crystal & space group & system & theory & remark & result \\
\hline
(110) face of bare copper & - & ordered monolayer of the amine C8H19N (R-NH2 → RNH2*, R = octyl), 4.46 molecules per nm², 2 per cell & r2SCAN+rVV10 on rev-vdW-DF2 geometries & this kind of calculation missed its lab check; such changes were mostly too negative; a thicker slab binds a little more weakly & work function change upon coating -2.61 eV \\
bare monoclinic ZrO2(001) & - & etch step Br2(g) → Br (on 1 O) + Br (on 2 Zr), with the surface's O-Zr and Zr-O formed, and O-Zr and Zr-O parted (Br2 breaking its Br-Br bond), 1.07 nm² cell & RPBE//r2SCAN+rVV10 & not checked against measurements; the surface is metastable, as it has a lower form & E(product) − E(separated reactants) -0.27 eV \\
the gas-phase dissociative ionization e⁻ + SnCl4(PH3) → SnCl3(PH3)⁺ + Cl + 2 e⁻ & - & - & CCSD(T)//ωB97X-D3(BJ) & not checked against measurements & thermochemical threshold E$_{th}$(0 K) 10.36 eV \\
Si(100)-(2×1) with one OH and one H coadsorbed on each dimer in a non-alternating arrangement along the row & - & O atom (in a molecule with no bond to the surface; bonded to C; accepting an H bond from O) of intact adsorbed CF3COOH, coverage 0.85 per nm² & PBEsol ΔSCF on r2SCAN+rVV10 geometries & the surface is metastable, as it has a lower form; at best metastable, as a reacted form is lower; less sure, as electrons probably drifted into a level that the hole pulls down & O 1s BE (vs. E$_{vac}$ of the adsorbate-free surface, one-point calibration to experiment) 537.36 eV \\
SiH$_{2}$CH$_{3}$ on (131)-oriented C54 TiSi$_{2}$ with a mixed Si/Ti terminating layer (crystal axes chosen so that a < b < c) & - & - & rev-vdW-DF2 & - & q$_{Bader}$(ads) -0.34 e; adsorbate-induced work function change, one adsorbate per 1.11 nm² 0.03 eV; highest harmonic vibrational frequency of the adsorbate 3025 cm⁻¹ \\
H-passivated Ge(001)-(2×1) & - & reaction GeH3SiH3(g) + H* → GeH3* + SiH4(g) (exchange with a surface group; the two bonds swap partners) at a surface Sn atom next to Ge, 2.56 nm² cell & HSE06-D3(BJ)//r2SCAN+rVV10 & not checked against measurements; the path's product lies well above the lowest & reverse activation energy from the adsorbed products 0.91 eV \\
3C-silicon carbide & - & Au replacing Si, net spin 1 μB at charge +2 and 2 μB at charge +1 & HISS & such values missed their lab check & emission bandwidth at 0 K for electron capture by a center of charge +2 0.32 eV \\
the reaction Co(tmeda)Cl2* → Co(tmeda)Cl* + Cl* on Si-terminated CoSi2(111) precovered with 8.1 Cl per nm² & - & 1.49 nm² cell, tmeda: tetramethylethylenediamine & harmonic transition-state theory on optB88-vdW//rev-vdW-DF2 & the same calculation in rev-vdW-DF2 missed its lab check on clean surfaces' barriers; the barrier may be far too high, as the path may not begin at the reactant's lowest pose; the surface itself rearranges; only an estimate, as no saddle converged; may be too fast, as any rise to the separated fragments isn't counted & log10 of the reactive sticking probability at 300 °C, assuming no blocking by the layer -13.8 \\
surface reaction CH$_{3}$CH$_{2}$OH* → CH$_{3}$CHOH* + H* over Rh(111) in the presence of 1.9 adsorbed acac groups per nm² & - & 1.57 nm² cell, acac: acetylacetonate & harmonic transition-state theory on optB88-vdW//rev-vdW-DF2 & the same calculation in rev-vdW-DF2 missed its lab check on clean surfaces' barriers & log10 of the forward rate coefficient in s⁻¹ at 200 °C 3.9; log10 of the forward rate coefficient in s⁻¹ at 300 °C 5.5; log10 of the forward rate coefficient in s⁻¹ at 400 °C 6.5; lg(k$_{rev}$/s⁻¹) at 300 °C, site-normalised, unit coverages 7.8 \\
amorphous SiO2 with 2.1 OSiMe3 and 2.1 OH per nm² & - & etch step (*O)3Si(OH) + HF(g) + NH3(g) → (*O)3SiF + H2O(g) + NH3(g) (HF replacing OH, with NH3 as the proton's relay), at the Si that starts bonded to O at 1.60, O at 1.61, O at 1.62 and O at 1.65 Å, whose 1.62 Å bond breaks, 1.45 nm² cell & r2SCAN+rVV10 & this method missed its lab check on barriers; one patch of a glass that a learned potential made; one site of one small amorphous model & barrier height relative to the separated reactants -0.56 eV; reverse activation energy relative to the adsorbed products 0.83 eV \\
(0001) face of bare cobalt & - & ordered monolayer of the thiol C18H38S (R-SH → RS* + ½ H2, R = octadecyl) & r2SCAN+rVV10 on rev-vdW-DF2 geometries & not checked against measurements; a small difference, which magnifies errors & ΔE per added molecule (3.81 → 4.76 molecules/nm², ΔE < 0 favorable) -3.1 eV; ΔE per added molecule (4.76 → 5.44 molecules/nm², ΔE < 0 favorable) -3.1 eV \\
IrO$_{2}$ (iridium oxide) & P4$_{2}$/mnm, No. 136 & dissolved Y, rich limits set by the pure elements or spontaneous vacancies, ignoring other compounds & optB86b-vdW on r2SCAN geometries & the same calculation in r2SCAN missed its lab check; this route is in doubt & Q (V_Ir mechanism, equilibrium, Ir-rich, from the most stable site) 7.21 eV; equilibrium activation energy Q for diffusion via Ir vacancies in the O-rich limit, measured from its lowest-energy site 4.37 eV \\